DFT results

formula, space group, case, functional, remark, result
orthorhombic C4HfNbTa2, Cmmm, "+3% strain along the [100] axis, no transverse cell relaxation", PET-OMat-S (machine-learned potential), -, "energy relative to the unstrained cell 15.92 meV/atom; uniaxial stress, positive in tension 14.26 GPa"
Mo2SeTe3, -, "2D form, ε_xx = +1%, other strain components zero, x ∥ shortest lattice vector", PET-OMAD-S (machine-learned potential), -, "energy relative to the unstrained cell 1.095 meV/atom; uniaxial stress, positive in tension 0.993 N/m"
hexagonal CaClF, P63/mmc, "+1.5% strain along the [1-100] axis, no transverse cell relaxation", PET-OMAD-S (machine-learned potential), -, "energy relative to the unstrained cell 1.351 meV/atom; uniaxial stress, positive in tension 1.621 GPa"
vacancy-ordered double perovskite Cl6Cs2Sn, -, "biaxial ε_∥ = +1%, (001) plane", PET-OMAD-S+D3(BJ) (machine-learned potential), -, "energy relative to the unstrained cell 0.435 meV/atom; mean in-plane stress, positive in tension 0.241 GPa"
monoclinic Co3Ni2Si10, C2/m, "biaxial ε_∥ = -4.5%, (001) plane", PET-OMat-S (machine-learned potential), -, "energy relative to the unstrained cell 40.30 meV/atom; mean in-plane stress, positive in tension -11.96 GPa"
monoclinic Al3InN4, Cm, -3% uniaxial deformation along [010], DFT-PBEsol, -, "energy relative to the unstrained cell 9.164 meV/atom; uniaxial stress, positive in tension -8.431 GPa"
tetragonal Fe2Ni3Pt3, P4mm, "+2% strain along the [001] axis, no transverse cell relaxation", MACE-MPA-0 (machine-learned potential), -, "energy relative to the unstrained cell 4.835 meV/atom; uniaxial stress, positive in tension 5.665 GPa"
H2CdO2, Cm, +1% uniaxial strain along [100], DFT (LDA), -, "energy relative to the unstrained cell 0.073 meV/atom; uniaxial stress, positive in tension 0.378 GPa"
Rb2Sn2O3, R-3m, -0.5% biaxial strain in the (0001) plane, DFT-PBE, -, "energy relative to the unstrained cell 0.467 meV/atom; mean in-plane stress, positive in tension -0.469 GPa"
orthorhombic CdPbTi2, Pmmm, "biaxial ε_∥ = -0.75%, (001) plane", PET-OMAD-S (machine-learned potential), -, "energy relative to the unstrained cell 1.119 meV/atom; mean in-plane stress, positive in tension -1.248 GPa"
cubic CoFe2O4, Fd-3m, "biaxial ε_∥ = +1%, (001) plane", LAK, doubtful, "energy relative to the unstrained cell -180.4 meV/atom; mean in-plane stress, positive in tension 2.068 GPa"
rhombohedral CN4Ti4V, R3m, "biaxial ε_∥ = -0.75%, (0001) plane", GFN1-xTB (tight binding), -, "energy relative to the unstrained cell 1.196 meV/atom; mean in-plane stress, positive in tension -3.549 GPa"
monoclinic Bi4SSe2Te3, Pm, "-3% strain along the [001] axis, no transverse cell relaxation", PBE+D3(BJ), -, "energy relative to the unstrained cell 4.558 meV/atom; uniaxial stress, positive in tension -1.689 GPa"
orthorhombic GeSi9W5, Fmm2, "biaxial ε_∥ = -3%, (001) plane", MACE-MPA-0 (machine-learned potential), -, "energy relative to the unstrained cell 52.84 meV/atom; mean in-plane stress, positive in tension -21.59 GPa"
CaIn2, P63/mmc, "+2.4% biaxial strain in the (0001) plane, other dimensions held", MACE-MPA-0 (machine-learned potential), -, "energy relative to the unstrained cell 8.786 meV/atom; mean in-plane stress, positive in tension 1.996 GPa"
orthorhombic BaMnO5Y2, Immm, -1.6% uniaxial deformation along [100], PET-OMat-S (machine-learned potential), -, "energy relative to the unstrained cell 2.253 meV/atom; uniaxial stress, positive in tension -3.063 GPa"